First-principles data

Q: What does r²SCAN give for polar orthorhombic (Pca21) ZrO2 with Sc on 6.25% of the cation sites and compensating vacancies on 1.56% of the O sites ((111) film, -3% biaxial strain, one Zr30Sc2O63 SQS) (remark: not checked against measurements)?
A: The tr(ε^S)/3 (static, relative) is 24.7, the static dielectric constant normal to the film at fixed strain is 25.5, the mean optical dielectric constant is 4.99, the static dielectric constant along the long a axis at fixed strain is 20.3, the static dielectric tensor component ε_22 at constant strain is 24.6 and the static k value along the polar c axis at fixed strain is 29.2.

Task: estimate the GGA-PBEsol result for NaCl-type MgO with 4 Be substituted for Mg per 16 formula units (one quasi-random cell, (001) film at -1% biaxial strain, space group P1, pseudocubic axes a ≤ b, single domain at 0 K and fixed strain) (remark: the same calculation in r2SCAN+rVV10 missed its lab check; r2SCAN+rVV10 misses the rise in permittivity seen in real (Be,Mg)O films).
Answer: average static dielectric constant 10.3, zero-frequency dielectric constant for E ⊥ film plane 11.5, zero-frequency relative permittivity along a 9.34, static relative permittivity along the b axis 9.96 and zero-frequency relative permittivity for E ∥ c 11.5

Q: What does r²SCAN give for tetragonal (P42/nmc) Hf0.5Zr0.5O2 with Ge on 6.25% of the cation sites (clamped to the polar phase's (111) plane at -3% biaxial strain, in its own lowest orientation, one quasi-random Hf15Zr15Ge2O64 cell) (remark: the same calculation in r2SCAN+rVV10 missed its lab check; the tetragonal cell is distorted, and is tetragonal only on average)?
A: The tr(ε^S)/3 (static, relative) is 28.2, the static ε^S_33 in the film frame, fourfold axis at ~55° to the film normal is 24.9, the minimum principal value of the static relative permittivity tensor at fixed strain is 17.1, the intermediate principal value of the clamped static dielectric tensor is 29.8 and the largest eigenvalue of the static dielectric tensor at fixed strain is 37.7.

Task: estimate the LDA result for tetragonal P42/nmc Hf0.5Zr0.5O2 co-doped with Gd on 3.12% of cation sites and F on 1.56% of anion sites (cell and ions relaxed to zero stress, single Zr16Hf15GdO63F SQS cell) (remark: the same calculation in r2SCAN+rVV10 missed its lab check; functionals disagree widely).
Answer: tr(ε^S)/3 (static, relative) 46.8, minimum principal value of the static relative permittivity tensor at fixed strain 19.7, intermediate principal value of the clamped static dielectric tensor 58.8 and largest eigenvalue of the static dielectric tensor at fixed strain 62.1

Q: What does GGA-PBEsol give for (Ge, Ti) co-doped monoclinic Hf0.5Zr0.5O2 (P21/c) with 6.25% Ge and 6.25% Ti on the cation sites (cell and ions relaxed to zero stress, single Hf14Zr14Ge2Ti2O64 SQS cell)?
A: The tr(ε^S)/3 (static, relative) is 21.8, the minimum principal value of the static relative permittivity tensor at fixed strain is 17.8, the intermediate principal value of the clamped static dielectric tensor is 22.3 and the largest eigenvalue of the static dielectric tensor at fixed strain is 25.2.

Q: What does LDA give for monoclinic (P21/c) HfO2 with Si on 9.38% of the cation sites (stress-free, one quasi-random Hf29Si3O64 cell)?
A: The tr(ε^S)/3 (static, relative) is 17.9, the minimum principal value of the static relative permittivity tensor at fixed strain is 15.5, the intermediate principal value of the clamped static dielectric tensor is 18.0 and the largest eigenvalue of the static dielectric tensor at fixed strain is 20.1.

Q: What does GGA-PBEsol give for polar orthorhombic (Pca21) ZrO2 with Mg on 3.12% of the cation sites and compensating vacancies on 1.56% of the O sites ((001) film, +2% biaxial strain, one Zr31MgO63 SQS) (remark: not checked against measurements)?
A: The tr(ε^S)/3 (static, relative) is 28.7, the static dielectric constant normal to the film at fixed strain is 30.0, the mean optical dielectric constant is 5.41, the static dielectric constant along the long a axis at fixed strain is 23.5, the static dielectric tensor component ε_22 at constant strain is 32.6 and the static k value along the polar c axis at fixed strain is 30.0.

Task: estimate the HSE result for monoclinic (P21/c) HfO2 with La on 6.25% and Ce on 3.12% of cation sites and compensating vacancies on 1.56% of O sites (cell and ions relaxed to zero stress, single Hf29La2CeO63 SQS cell).
Answer: tr(ε^S)/3 (static, relative) 18.8, minimum principal value of the static relative permittivity tensor at fixed strain 16.1, intermediate principal value of the clamped static dielectric tensor 19.3 and largest eigenvalue of the static dielectric tensor at fixed strain 20.9

Q: What does GGA-PBEsol give for tetragonal P42/nmc ZrO2 with Ba substituting 3.12% of the cation sites and charge-compensating vacancies on 1.56% of the O sites (film constrained in plane to the (001) net of the polar phase, biaxially strained by +1%, own lowest-energy orientation, alloy modeled by one Zr31BaO63 SQS) (remark: the same calculation in r2SCAN+rVV10 missed its lab check; the tetragonal cell is distorted, and is tetragonal only on average; linear only in small fields)?
A: The tr(ε^S)/3 (static, relative) is 35.1, the strain-clamped static relative permittivity normal to the film, fourfold axis perpendicular to the film normal is 39.0, the minimum principal value of the static relative permittivity tensor at fixed strain is 20.8, the intermediate principal value of the clamped static dielectric tensor is 39.0 and the largest eigenvalue of the static dielectric tensor at fixed strain is 45.4.

Task: estimate the GGA-PBEsol result for P21/c-phase ZrO2 with an uncompensated oxygen-vacancy concentration of 1.56% of oxygen sites (in-plane lattice fixed to that of the (001)-oriented polar phase under -2% biaxial strain, own lowest-energy orientation, Zr32O63 supercell) (remark: not checked against measurements).
Answer: tr(ε^S)/3 (static, relative) 19.7, out-of-plane static permittivity at fixed strain, long axis along the film normal and twofold axis in plane 16.4, mean optical dielectric constant 5.57, minimum principal value of the static relative permittivity tensor at fixed strain 16.2, intermediate principal value of the clamped static dielectric tensor 20.8 and largest eigenvalue of the static dielectric tensor at fixed strain 22.1

Task: estimate the r²SCAN result for tetragonal (P42/nmc) HfO2 co-doped with 6.25 at.% Al and 6.25 at.% Nb (cation basis) (cell and ions relaxed to zero stress, single Hf28Al2Nb2O64 SQS cell) (remark: the same calculation in r2SCAN+rVV10 missed its lab check; the tetragonal cell is distorted, and is tetragonal only on average; the cell is held, and may deform if free).
Answer: tr(ε^S)/3 (static, relative) 23.7, minimum principal value of the static relative permittivity tensor at fixed strain 16.3, intermediate principal value of the clamped static dielectric tensor 25.8 and largest eigenvalue of the static dielectric tensor at fixed strain 28.8

Q: What does r²SCAN give for monoclinic (P21/c) HfO2 with Al on 12.5% of the cation sites and compensating vacancies on 3.12% of the O sites, with the dopants filling adjacent cation planes in turn, normal to the polar phase's a axis (stress-free, Hf28Al4O62 cell)?
A: The tr(ε^S)/3 (static, relative) is 17.2, the minimum principal value of the static relative permittivity tensor at fixed strain is 14.5, the intermediate principal value of the clamped static dielectric tensor is 18.0 and the largest eigenvalue of the static dielectric tensor at fixed strain is 19.2.